DFT results

C15H16Cl2N2Pd (space group P-1) by r²SCAN+rVV10 -> effective mass of electrons at an angle of 5° to the crystallographic b axis 4.7 m_0, effective electron mass at 26° to the a direction 31 m_0
C₈H₁₀FeN₄O₆S₂ (space group P-1) by r²SCAN+rVV10 -> m_e* (19° from [101]) 3.6 m_0, m_e* (17° from [1−1−1]) 5.6 m_0, m_e* (12° from [110]) 11 m_0
C₂₀H₁₄N₆PdS₄ (space group P-1) by r²SCAN+rVV10 -> effective electron mass at 6° to the a direction 3.5 m_0, effective electron mass at 8° to the b* axis 15 m_0, electron effective mass at 5° from the normal to the ab plane 47 m_0
Rb₂O₂H₂SeCl₄ (space group Cmc2₁) by r2SCAN -> m_e* along b 0.72 m_0, m_e* along a 0.77 m_0, effective mass of electrons along the crystallographic c axis 15 m_0
In₂Se₅ (space group C2/m) by r²SCAN+rVV10 -> m_e* along b 0.14 m_0, effective mass m_n* for electrons 17° away from the c axis 0.33 m_0, electron effective mass at 17° from the normal to the bc plane 0.43 m_0
Ba₈Bi₅F (space group I-4) by r²SCAN+rVV10 -> electron effective mass in the ab plane 0.48 m_0, effective mass of electrons along the crystallographic c axis 0.16 m_0
AcB₂O₄Br (space group P-1) by r2SCAN -> electron effective mass at 7° from the normal to the bc plane 0.62 m_0, effective mass of electrons at an angle of 6° to the crystallographic b axis 3.5 m_0, electron effective mass at 7° from the normal to the ab plane 8.9 m_0
BaNiUSe₃ (space group Cmcm) by r²SCAN+rVV10 -> effective mass of electrons along the crystallographic c axis 2.3 m_0, m_e* along a 4.1 m_0, m_e* along b 11 m_0